First-principles data

Formula; Space group; System; Functional; Result
Ga3AlN4; Pm; +1% (001) biaxial strain; DFT (PBEsol); mean atomic volume 11.3 Å3/atom
ZnCd3Te4; P-43m; -; MACE-MPA-0 (machine-learned potential); B0 36 GPa